First-principles data

Q: What does vdW-DF2 give for a neutral vacancy on the tellurium sublattice (next to 3 Nb) in NbWSe2Te2 [P3m1] (24 atoms per supercell)?
A: The density of states within about 0.4 eV of the Fermi level is 0.266 states/eV per atom.

Q: What does DFT (PBEsol) give for inverse Heusler Mn2RuSi [F-43m] (remark: doubtful)?
A: The density of states within about 0.4 eV of the Fermi level is 0.473 states/eV per atom and the largest spin moment on one atom is 2.462 μB.

Task: estimate the DFT (PBE) result for potarite (HgPd).
Answer: density of states within about 0.4 eV of the Fermi level 0.297 states/eV per atom

Task: estimate the DFT (PBEsol) result for NbTi3Zr2 [P-6m2].
Answer: density of states within about 0.4 eV of the Fermi level 1.276 states/eV per atom

Task: estimate the r2SCAN+rVV10 result for alpha-Fe2O3 [R-3c].
Answer: density of states within about 0.4 eV of the Fermi level 0.198 states/eV per atom, spin polarisation near the Fermi level -21.25 % and largest spin moment on one atom 4.185 μB
Experimentally, it has an ordered moment of 5 μB (α, corundum, for Fe, approximate, neutron diffraction).

Q: What does DFT (PBE) give for RuCo [P4/mmm]?
A: The density of states within about 0.4 eV of the Fermi level is 1.434 states/eV per atom, the spin polarisation near the Fermi level is -2.36 %, the largest spin moment on one atom is 0.771 μB, the Drude plasma energy (mean over directions) is 7.811 eV, the Drude plasma energy (in the basal plane) is 7.949 eV and the Drude plasma energy (along c) is 7.528 eV.

Q: What does GFN1-xTB (tight binding) give for neutral antisite silicon on the carbon sublattice in Si2CGe [P-4m2] (32 atoms per supercell)?
A: The density of states within about 0.4 eV of the Fermi level is 0.108 states/eV per atom.

Task: estimate the TPSS result for hafnium incorporated on the tantalum sublattice in TaSiAs [P4/nmm] (1 out of 8).
Answer: density of states within about 0.4 eV of the Fermi level 0.249 states/eV per atom

Task: estimate the r2SCAN meta-GGA result for W substituting for Ta in TaMoC2 [Imm2] (12.5% W).
Answer: density of states within about 0.4 eV of the Fermi level 0.467 states/eV per atom

Q: What does DFT (PBE) give for Sn3Ge3Si2 [P3m1]?
A: The density of states within about 0.4 eV of the Fermi level is 0.087 states/eV per atom.

Q: What does LAK give for Zr2AlN [P63/mmc]?
A: The density of states within about 0.4 eV of the Fermi level is 0.359 states/eV per atom.

Task: estimate the DFT (PBE) result for a neutral vacancy on the ruthenium sublattice (site 1 of 2) in Ru3NbO8 [Cmmm] (24 atoms per supercell).
Answer: density of states within about 0.4 eV of the Fermi level 0.565 states/eV per atom

Task: estimate the DFT (PBEsol) result for Pb2CGe [P-4m2].
Answer: density of states within about 0.4 eV of the Fermi level 0.355 states/eV per atom

Q: What does DFT (PBEsol) give for hafnium incorporated on the titanium sublattice in CuAuTi2Si4 [P-4m2] (1 out of 8)?
A: The density of states within about 0.4 eV of the Fermi level is 0.435 states/eV per atom.

Q: What does DFT (PBEsol) give for neutral antisite carbon on the germanium sublattice in ordered Ge0.5SiSn0.5C [P3m1] (24 atoms per supercell) (remark: doubtful)?
A: The density of states within about 0.4 eV of the Fermi level is 0.135 states/eV per atom.

Task: estimate the DFT (PBEsol) result for a neutral vacancy on the calcium sublattice in AgCa [Cmcm] (24 atoms per supercell).
Answer: density of states within about 0.4 eV of the Fermi level 0.515 states/eV per atom

Q: What does DFT (PBEsol) give for Ru3NiSi8 [Pm-3m]?
A: The density of states within about 0.4 eV of the Fermi level is 0.461 states/eV per atom.

Q: What does DFT (PBEsol) give for hafnium incorporated on the titanium sublattice in TiTaCN [P4/mmm] (1 out of 8)?
A: The density of states within about 0.4 eV of the Fermi level is 0.346 states/eV per atom.

Task: estimate the r2SCAN meta-GGA result for a neutral vacancy on the antimony sublattice in LaSb2As3 [P-6m2] (24 atoms per supercell).
Answer: density of states within about 0.4 eV of the Fermi level 0.364 states/eV per atom

Task: estimate the DFT-LDA result for arsenic incorporated on the silicon sublattice (site 1 of 3) in ordered Ge0.125Si0.875 [R3] (biaxially strained by -1.5% in the (0001) plane ({111} in cubic notation), substituted fraction 1/28).
Answer: density of states within about 0.4 eV of the Fermi level 0.195 states/eV per atom

Task: estimate the LAK result for rock-salt AlAs [Fm-3m].
Answer: density of states within about 0.4 eV of the Fermi level 0.331 states/eV per atom

Task: estimate the DFT (PBE) result for Al9Fe2Ba [P6/mmm] (remark: doubtful).
Answer: density of states within about 0.4 eV of the Fermi level 0.532 states/eV per atom

Q: What does r2SCAN+D3(BJ) give for bromine incorporated on the sulfur sublattice (site 2 of 5) in Ti3S5Se [P3m1] (1 out of 20)?
A: The density of states within about 0.4 eV of the Fermi level is 0.221 states/eV per atom.

Task: estimate the DFT (PBE) result for ordered Ga0.125Al0.875 [Cmmm].
Answer: density of states within about 0.4 eV of the Fermi level 0.383 states/eV per atom

Q: What does GFN1-xTB (tight binding) give for TiNbS4 [Pmn2_1] (remark: doubtful: it relaxed to a cell whose proportions differ from the given one's by over 8%)?
A: The density of states within about 0.4 eV of the Fermi level is 1.231 states/eV per atom.

Task: estimate the BLYP result for a neutral antimony interstitial in half-Heusler MnIrSb (24 atoms per supercell).
Answer: density of states within about 0.4 eV of the Fermi level 0.479 states/eV per atom, spin polarisation near the Fermi level 25.49 %, net spin moment of the cell 27.8 μB and largest spin moment on one atom 3.713 μB

Q: What does DFT-LDA give for a neutral Te interstitial in Hf2S2SeTe [P3m1] (24-atom cell)?
A: The density of states within about 0.4 eV of the Fermi level is 0.176 states/eV per atom.

Task: estimate the DFT (PBE) result for beta′-ZnCu.
Answer: density of states within about 0.4 eV of the Fermi level 0.250 states/eV per atom, Drude plasma energy (mean over directions) 9.585 eV and resistivity times mean free path, ρλ (mean over directions) 7.256 10⁻¹⁶ Ω m²

Q: What does DFT (PBE) give for a neutral Ta vacancy in theta-TaN [P-6m2] (36-atom cell)?
A: The density of states within about 0.4 eV of the Fermi level is 0.197 states/eV per atom.

Task: estimate the rev-vdW-DF2 result for ordered ReS0.75Se0.5Te0.75 [Cm].
Answer: density of states within about 0.4 eV of the Fermi level 0.324 states/eV per atom

Q: What does r2SCAN+SOC give for tungsten incorporated on the molybdenum sublattice (site 1 of 2) in MoN [P6_3/mmc] (1 out of 16)?
A: The density of states within about 0.4 eV of the Fermi level is 0.363 states/eV per atom.

Q: What does DFT (PBEsol) give for Co4Rh [Immm]?
A: The density of states within about 0.4 eV of the Fermi level is 1.295 states/eV per atom, the spin polarisation near the Fermi level is -36.95 % and the largest spin moment on one atom is 1.684 μB.